{"compound": "tetragonal Au4InSc5 (101)", "space_group": "No. 123", "system": "thickness t = 13.2 Å", "method": "DFT-r2SCAN", "average DOS within approximately ±0.2 eV of the Fermi level [states/eV per atom]": 0.648}
{"compound": "monoclinic Ag2AuPt (010)", "space_group": "No. 12", "system": "thickness t = 8.5 Å", "method": "vdW-DF3-opt2", "remark": "doubtful", "average DOS within approximately ±0.2 eV of the Fermi level [states/eV per atom]": 0.412}
{"compound": "monoclinic Hf2PdSi2", "space_group": "No. 12", "method": "AM05", "average DOS within approximately ±0.2 eV of the Fermi level [states/eV per atom]": 0.400}
{"compound": "LiPdH", "space_group": "P4/mmm", "method": "r2SCAN-L", "average DOS within approximately ±0.2 eV of the Fermi level [states/eV per atom]": 0.144}